Computed values

PBEsol on r2SCAN+rVV10 geometries run on perovskite polymorph of SrTiO3, pseudomorphic (111) layer, equibiaxial strain -2%, crystal symmetry P-1, pseudocubic axis convention a ≤ b ≤ c (remark: not checked against measurements) finished: mean Z*aa(O) = -3.26 e, average Z*bb(O) = -3.27 e, mean Z*cc(O) = -3.27 e
PBEsol on r2SCAN+rVV10 geometries run on periodic stack of TiO2 and ZrO2 (110) layers sharing one rutile lattice, 1 and 1 cation planes in turn, stress-free, space group Pc, the ideal rutile cell's axes a ≤ b (remark: not checked against measurements) finished: mean Z*aa(O) = -2.77 e, average Z*bb(O) = -2.77 e, mean Z*cc(O) = -3.23 e
PBEsol on r2SCAN+rVV10 geometries run on perovskite SrTiO3 with 1 N and 1 F both substituting for O per 4 formula units, Pm-symmetry configuration, lowest in energy of those found, stress σ = 0, pseudocubic directions with c ≥ b ≥ a (remark: not checked against measurements; functionals give different space groups) finished: mean Z*aa(O) = -3.38 e, average Z*bb(O) = -3.40 e, mean Z*cc(O) = -2.56 e, mean Z*aa(N) = -1.84 e, average Z*bb(N) = -1.93 e, mean Z*cc(N) = -6.87 e
PBEsol on r2SCAN+rVV10 geometries run on Sn-substituted anatase TiO2 (1 Sn on Ti sites per 8 formula units), stress-free P-42m crystal, ideal anatase frame, a no longer than b (remark: not checked against measurements) finished: mean Z*aa(O) = -3.07 e, average Z*bb(O) = -3.07 e, mean Z*cc(O) = -2.71 e
PBEsol on r2SCAN+rVV10 geometries run on perovskite SrTiO3 with 1 Zn and 2 Nb both substituting for Ti per 4 formula units, zero-stress geometry in P1, lowest-energy atomic arrangement found, axes chosen so that apc ≤ bpc ≤ cpc (remark: not checked against measurements) finished: mean Z*aa(O) = -2.82 e, average Z*bb(O) = -2.81 e, mean Z*cc(O) = -2.80 e
PBEsol on r2SCAN+rVV10 geometries run on perovskite polymorph of SrHfO3, (110) thin film at a biaxial misfit strain of +2%, Pnma symmetry, a ≤ b in pseudocubic notation (remark: not checked against measurements) finished: mean Z*aa(O) = -2.75 e, average Z*bb(O) = -2.75 e, mean Z*cc(O) = -2.72 e
PBEsol on r2SCAN+rVV10 geometries run on perovskite-phase SrTiO3 with La occupying 1 of the Sr sites and Sc occupying 1 of the Ti sites in 8 formula units, one quasi-random cell, stress-free, space group R3, pseudocubic axes a ≤ b ≤ c (remark: not checked against measurements) finished: mean Z*aa(O) = -3.07 e, average Z*bb(O) = -3.07 e, mean Z*cc(O) = -3.07 e
PBEsol on r2SCAN+rVV10 geometries run on rutile TiO2 with 2 Al for Ti and 1 O vacancy in 8 formula units, lowest arrangement found, (001) film at -1% biaxial strain, space group Cm, the ideal rutile cell's axes a ≤ b (remark: not checked against measurements) finished: mean Z*aa(O) = -2.58 e, average Z*bb(O) = -2.58 e, mean Z*cc(O) = -3.02 e
PBEsol on r2SCAN+rVV10 geometries run on TiO2 in the rutile structure with Be on 1 of the Ti sites and F on 2 of the O sites in 16 formula units, lowest-energy config. found, stress = 0, SG P1, ideal rutile axes, a ≤ b (remark: not checked against measurements; the rutile cell is partly reconstructed; the rutile cell can't hold a distortion that may lower it) finished: mean Z*aa(O) = -2.92 e, average Z*bb(O) = -3.00 e, mean Z*cc(O) = -3.46 e, mean Z*aa(F) = -1.56 e, average Z*bb(F) = -1.52 e, mean Z*cc(F) = -1.96 e